[r2SCAN] Y2AgGa3 (P3m1): reflection dip wavelength λ_dip = 740 nm, reflectivity at the dip = 51 %
[r2SCAN] YSc5Au6 (Immm): CIELAB lightness = 66, CIE a* = 15, CIE b* = 11, chroma (C*ab) = 18